| Formula | Case | Functional | Remark | Result |
|---|---|---|---|---|
| system of two uncharged Be atoms in free space | lowest-energy state found, with respect to the isolated atoms | scalar-relativistic r²SCAN | not checked against measurements | two-body interaction energy at 1.2 Å separation 6.062 eV; two-body interaction energy at 1.3 Å separation 4.281 eV; two-body interaction energy at 1.4 Å separation 3.014 eV; two-body interaction energy at 1.5 Å separation 1.825 eV; two-body interaction energy at 1.6 Å separation 1.002 eV; two-body interaction energy at 1.8 Å separation 0.139 eV |
| pair of neutral O and Ru atoms in vacuum | lowest-energy state found, with respect to the isolated atoms | scalar-relativistic LDA | not checked against measurements | two-body interaction energy at 0.45 Å separation 950.2 eV; two-body interaction energy at 0.5 Å separation 703.2 eV; two-body interaction energy at 0.6 Å separation 381.9 eV; two-body interaction energy at 0.7 Å separation 203.8 eV; two-body interaction energy at 0.8 Å separation 109.1 eV; two-body interaction energy at 0.9 Å separation 58.13 eV |
| pair of neutral Zr and Ru atoms in vacuum | lowest-energy state found, with respect to the isolated atoms | scalar-relativistic MP2 | not checked against measurements | two-body interaction energy at 0.3 Å separation 10518.9 eV; two-body interaction energy at 0.5 Å separation 2558.2 eV; two-body interaction energy at 0.6 Å separation 1438.9 eV; two-body interaction energy at 0.7 Å separation 859.3 eV; two-body interaction energy at 0.9 Å separation 301.9 eV; two-body interaction energy at 1 Å separation 176.4 eV |
| pair of neutral Kr and Pd atoms in vacuum | lowest-energy state found, with respect to the isolated atoms | scalar-relativistic LDA | not checked against measurements | two-body interaction energy at 0.3 Å separation 10005.9 eV; two-body interaction energy at 0.35 Å separation 6747.9 eV; two-body interaction energy at 0.4 Å separation 4786.7 eV; two-body interaction energy at 0.45 Å separation 3384.0 eV; two-body interaction energy at 0.5 Å separation 2419.1 eV; two-body interaction energy at 0.6 Å separation 1342.9 eV |
| pair of neutral C and Ti atoms in vacuum | lowest-energy state found, with respect to the isolated atoms | scalar-relativistic Hartree-Fock | not checked against measurements | two-body interaction energy at 0.8 Å separation 62.23 eV; two-body interaction energy at 0.9 Å separation 35.29 eV; two-body interaction energy at 1 Å separation 20.24 eV; two-body interaction energy at 1.1 Å separation 11.86 eV; two-body interaction energy at 1.2 Å separation 6.858 eV; two-body interaction energy at 1.3 Å separation 3.969 eV |
| an isolated pair of neutral Ne and Pd atoms | lowest electronic state found, relative to the separate atoms | scalar-relativistic MP2 | not checked against measurements | two-body interaction energy at 0.25 Å separation 5284.3 eV; two-body interaction energy at 0.3 Å separation 3445.6 eV; two-body interaction energy at 0.35 Å separation 2371.3 eV; two-body interaction energy at 0.4 Å separation 1702.5 eV; two-body interaction energy at 0.45 Å separation 1243.8 eV; two-body interaction energy at 0.5 Å separation 908.9 eV |
| pair of neutral Sn and Te atoms in vacuum | lowest-energy state found, with respect to the isolated atoms | scalar-relativistic MP2 | not checked against measurements | two-body interaction energy at 1.5 Å separation 34.00 eV; two-body interaction energy at 1.6 Å separation 21.55 eV; two-body interaction energy at 1.8 Å separation 6.999 eV; two-body interaction energy at 2 Å separation 0.072 eV; two-body interaction energy at 2.2 Å separation -2.981 eV; two-body interaction energy at 2.4 Å separation -4.038 eV |
| an isolated pair of neutral Zr and I atoms | lowest electronic state found, relative to the separate atoms | scalar-relativistic PBE0 | not checked against measurements | two-body interaction energy at 0.8 Å separation 619.8 eV; two-body interaction energy at 0.9 Å separation 393.8 eV; two-body interaction energy at 1 Å separation 261.5 eV; two-body interaction energy at 1.1 Å separation 177.9 eV; two-body interaction energy at 1.2 Å separation 122.2 eV; two-body interaction energy at 1.3 Å separation 84.43 eV |
| pair of neutral He and La atoms in vacuum | lowest-energy state found, with respect to the isolated atoms | scalar-relativistic PBE0 | not checked against measurements | two-body interaction energy at 0.1 Å separation 7564.3 eV; two-body interaction energy at 0.125 Å separation 5244.2 eV; two-body interaction energy at 0.15 Å separation 3844.3 eV; two-body interaction energy at 0.2 Å separation 2280.8 eV; two-body interaction energy at 0.25 Å separation 1446.7 eV; two-body interaction energy at 0.3 Å separation 962.3 eV |
| an isolated pair of neutral Mn and Zn atoms | lowest electronic state found, relative to the separate atoms | scalar-relativistic MP2 | not checked against measurements | two-body interaction energy at 2.4 Å separation 0.536 eV; two-body interaction energy at 2.6 Å separation 0.222 eV; two-body interaction energy at 2.8 Å separation 0.071 eV |
| pair of neutral B and P atoms in vacuum | lowest-energy state found, with respect to the isolated atoms | scalar-relativistic r²SCAN | not checked against measurements | two-body interaction energy at 0.07 Å separation 9751.3 eV; two-body interaction energy at 0.1 Å separation 5796.9 eV; two-body interaction energy at 0.125 Å separation 4077.6 eV; two-body interaction energy at 0.15 Å separation 3017.8 eV; two-body interaction energy at 0.2 Å separation 1837.7 eV; two-body interaction energy at 0.25 Å separation 1217.3 eV |
| pair of neutral Fe and Nb atoms in vacuum | lowest-energy state found, with respect to the isolated atoms | scalar-relativistic PBE0 | not checked against measurements | two-body interaction energy at 0.6 Å separation 962.5 eV; two-body interaction energy at 0.7 Å separation 525.2 eV; two-body interaction energy at 0.8 Å separation 288.1 eV; two-body interaction energy at 0.9 Å separation 162.8 eV; two-body interaction energy at 1 Å separation 93.80 eV; two-body interaction energy at 1.1 Å separation 54.00 eV |
| an isolated pair of neutral Mo and Sb atoms | lowest electronic state found, relative to the separate atoms | scalar-relativistic CCSD(T) | not checked against measurements | two-body interaction energy at 1.4 Å separation 50.27 eV; two-body interaction energy at 1.5 Å separation 33.51 eV; two-body interaction energy at 1.8 Å separation 7.812 eV; two-body interaction energy at 2 Å separation 1.513 eV; two-body interaction energy at 2.2 Å separation -0.985 eV; two-body interaction energy at 2.4 Å separation -1.749 eV |
| an isolated pair of neutral P and Cl atoms | lowest electronic state found, relative to the separate atoms | scalar-relativistic r²SCAN | not checked against measurements | two-body interaction energy at 1.6 Å separation -0.245 eV; two-body interaction energy at 1.8 Å separation -2.953 eV |
| pair of neutral Na and Nb atoms in vacuum | lowest-energy state found, with respect to the isolated atoms | scalar-relativistic LDA | not checked against measurements | two-body interaction energy at 0.2 Å separation 8514.0 eV; two-body interaction energy at 0.25 Å separation 5285.3 eV; two-body interaction energy at 0.3 Å separation 3440.2 eV; two-body interaction energy at 0.35 Å separation 2348.2 eV; two-body interaction energy at 0.4 Å separation 1673.3 eV; two-body interaction energy at 0.45 Å separation 1231.4 eV |
| pair of neutral Y and W atoms in vacuum | lowest-energy state found, with respect to the isolated atoms | scalar-relativistic Hartree-Fock | not checked against measurements; lacks spin-orbit coupling, which matters here | two-body interaction energy at 1.8 Å separation 7.246 eV; two-body interaction energy at 2 Å separation 3.652 eV; two-body interaction energy at 2.2 Å separation 2.150 eV |
| pair of neutral Na and Sn atoms in vacuum | lowest-energy state found, with respect to the isolated atoms | scalar-relativistic r²SCAN | not checked against measurements | two-body interaction energy at 0.6 Å separation 607.7 eV; two-body interaction energy at 0.7 Å separation 372.4 eV; two-body interaction energy at 0.8 Å separation 240.3 eV; two-body interaction energy at 0.9 Å separation 154.6 eV; two-body interaction energy at 1 Å separation 97.52 eV; two-body interaction energy at 1.1 Å separation 62.01 eV |
| an isolated pair of neutral Mo and Cd atoms | lowest electronic state found, relative to the separate atoms | scalar-relativistic CCSD(T) | not checked against measurements | two-body interaction energy at 0.9 Å separation 348.6 eV; two-body interaction energy at 1 Å separation 218.9 eV; two-body interaction energy at 1.1 Å separation 142.1 eV; two-body interaction energy at 1.2 Å separation 94.60 eV; two-body interaction energy at 1.3 Å separation 64.27 eV; two-body interaction energy at 1.4 Å separation 44.25 eV |
| pair of neutral Ne and Cr atoms in vacuum | lowest-energy state found, with respect to the isolated atoms | scalar-relativistic LDA | not checked against measurements | two-body interaction energy at 0.4 Å separation 1007.3 eV; two-body interaction energy at 0.45 Å separation 707.8 eV; two-body interaction energy at 0.5 Å separation 505.5 eV; two-body interaction energy at 0.6 Å separation 274.1 eV; two-body interaction energy at 0.7 Å separation 161.9 eV; two-body interaction energy at 0.8 Å separation 103.1 eV |
| an isolated pair of neutral Se and Ta atoms | lowest electronic state found, relative to the separate atoms | scalar-relativistic LDA | not checked against measurements | two-body interaction energy at 0.35 Å separation 8504.2 eV; two-body interaction energy at 0.4 Å separation 5776.9 eV; two-body interaction energy at 0.45 Å separation 4062.1 eV; two-body interaction energy at 0.5 Å separation 2919.6 eV; two-body interaction energy at 0.6 Å separation 1531.1 eV; two-body interaction energy at 0.7 Å separation 843.0 eV |
| pair of neutral H and P atoms in vacuum | lowest-energy state found, with respect to the isolated atoms | scalar-relativistic ωB97M-V | not checked against measurements | two-body interaction energy at 0.05 Å separation 3137.1 eV; two-body interaction energy at 0.07 Å separation 2019.7 eV; two-body interaction energy at 0.1 Å separation 1217.4 eV; two-body interaction energy at 0.125 Å separation 861.5 eV; two-body interaction energy at 0.15 Å separation 636.8 eV; two-body interaction energy at 0.2 Å separation 382.2 eV |
| pair of neutral Cd and Ir atoms in vacuum | lowest-energy state found, with respect to the isolated atoms | scalar-relativistic LDA | not checked against measurements | two-body interaction energy at 0.4 Å separation 8160.0 eV; two-body interaction energy at 0.45 Å separation 5652.8 eV; two-body interaction energy at 0.5 Å separation 4036.2 eV; two-body interaction energy at 0.6 Å separation 2207.8 eV; two-body interaction energy at 0.7 Å separation 1263.5 eV; two-body interaction energy at 0.8 Å separation 738.0 eV |
| an isolated pair of neutral Ba and La atoms | lowest electronic state found, relative to the separate atoms | scalar-relativistic LDA | not checked against measurements | two-body interaction energy at 0.35 Å separation 10986.0 eV; two-body interaction energy at 0.4 Å separation 7562.7 eV; two-body interaction energy at 0.45 Å separation 5383.7 eV; two-body interaction energy at 0.5 Å separation 3811.5 eV; two-body interaction energy at 0.6 Å separation 2074.5 eV; two-body interaction energy at 0.7 Å separation 1253.2 eV |
| an isolated pair of neutral Rb atoms | lowest electronic state found, relative to the separate atoms | scalar-relativistic LDA | not checked against measurements | two-body interaction energy at 0.7 Å separation 685.7 eV; two-body interaction energy at 0.8 Å separation 432.5 eV; two-body interaction energy at 0.9 Å separation 287.2 eV; two-body interaction energy at 1 Å separation 196.1 eV; two-body interaction energy at 1.1 Å separation 136.0 eV; two-body interaction energy at 1.2 Å separation 96.12 eV |
| pair of neutral H and Ge atoms in vacuum | lowest-energy state found, with respect to the isolated atoms | scalar-relativistic CCSD(T) | not checked against measurements | two-body interaction energy at 0.6 Å separation 43.13 eV; two-body interaction energy at 0.7 Å separation 25.77 eV; two-body interaction energy at 0.8 Å separation 14.84 eV; two-body interaction energy at 0.9 Å separation 7.884 eV; two-body interaction energy at 1 Å separation 3.461 eV; two-body interaction energy at 1.1 Å separation 0.680 eV |
| pair of neutral Ne and Nb atoms in vacuum | lowest-energy state found, with respect to the isolated atoms | scalar-relativistic ωB97M-V | not checked against measurements | two-body interaction energy at 1.8 Å separation 2.159 eV; two-body interaction energy at 2 Å separation 0.845 eV; two-body interaction energy at 2.2 Å separation 0.357 eV; two-body interaction energy at 2.4 Å separation 0.183 eV; two-body interaction energy at 2.6 Å separation 0.116 eV |
| pair of neutral Ni and In atoms in vacuum | lowest-energy state found, with respect to the isolated atoms | scalar-relativistic Hartree-Fock | not checked against measurements | two-body interaction energy at 0.3 Å separation 8608.0 eV; two-body interaction energy at 0.35 Å separation 5792.7 eV; two-body interaction energy at 0.4 Å separation 4035.1 eV; two-body interaction energy at 0.45 Å separation 2913.6 eV; two-body interaction energy at 0.5 Å separation 2099.1 eV; two-body interaction energy at 0.6 Å separation 1106.2 eV |
| pair of neutral C and O atoms in vacuum | lowest-energy state found, with respect to the isolated atoms | scalar-relativistic CCSD(T) | not checked against measurements | two-body interaction energy at 0.25 Å separation 744.4 eV; two-body interaction energy at 0.3 Å separation 507.6 eV; two-body interaction energy at 0.35 Å separation 366.3 eV; two-body interaction energy at 0.4 Å separation 269.8 eV; two-body interaction energy at 0.45 Å separation 194.9 eV; two-body interaction energy at 0.5 Å separation 137.5 eV |
| pair of neutral Mg and P atoms in vacuum | lowest-energy state found, with respect to the isolated atoms | scalar-relativistic ωB97M-V | not checked against measurements | two-body interaction energy at 0.9 Å separation 70.36 eV; two-body interaction energy at 1 Å separation 47.92 eV; two-body interaction energy at 1.1 Å separation 33.69 eV; two-body interaction energy at 1.2 Å separation 24.15 eV; two-body interaction energy at 1.3 Å separation 17.41 eV; two-body interaction energy at 1.4 Å separation 12.47 eV |
| pair of neutral Co and Cs atoms in vacuum | lowest-energy state found, with respect to the isolated atoms | scalar-relativistic r²SCAN | not checked against measurements; r2SCAN's free Co atom has a configuration that isn't the lowest in CCSD(T) | two-body interaction energy at 1.6 Å separation 8.768 eV; two-body interaction energy at 1.8 Å separation 3.065 eV; two-body interaction energy at 2 Å separation 0.588 eV; two-body interaction energy at 2.2 Å separation -0.318 eV; two-body interaction energy at 2.4 Å separation -0.836 eV |
| an isolated pair of neutral Ti and In atoms | lowest electronic state found, relative to the separate atoms | scalar-relativistic ωB97M-V | not checked against measurements | two-body interaction energy at 0.25 Å separation 11021.4 eV; two-body interaction energy at 0.3 Å separation 7166.1 eV; two-body interaction energy at 0.35 Å separation 4825.0 eV; two-body interaction energy at 0.4 Å separation 3379.4 eV; two-body interaction energy at 0.45 Å separation 2443.4 eV; two-body interaction energy at 0.5 Å separation 1818.0 eV |
| pair of neutral B and Ca atoms in vacuum | lowest-energy state found, with respect to the isolated atoms | scalar-relativistic ωB97M-V | not checked against measurements | two-body interaction energy at 0.35 Å separation 704.5 eV; two-body interaction energy at 0.4 Å separation 506.9 eV; two-body interaction energy at 0.45 Å separation 378.1 eV; two-body interaction energy at 0.5 Å separation 291.2 eV; two-body interaction energy at 0.6 Å separation 181.8 eV; two-body interaction energy at 0.7 Å separation 113.0 eV |